| crystal | symmetry | system | theory | remark | result |
|---|---|---|---|---|---|
| Ruddlesden-Popper barium orthostannate | - | +2% uniaxial strain along [110], other dimensions held | r2SCAN meta-GGA | - | onset of strong absorption (10 per μm) 4.453 eV; reflectance at 589 nm 11.93 %; refractive index at 589 nm 2.055; extinction coefficient at 589 nm 0.000; refractive index at 193 nm 2.419; extinction coefficient at 193 nm 0.921 |
| Nb5Mo | P-3m1 | - | r2SCAN meta-GGA | - | volume 17.5 Å³/atom |
| Sc2Ir | I4/mcm | - | LDA (VWN) | - | theoretical band gap 0.00 eV |
| AgAuIn8 | C222 | - | DFT (PBEsol) | doubtful | density of states within about 0.2 eV of the Fermi level 0.382 states/eV per atom |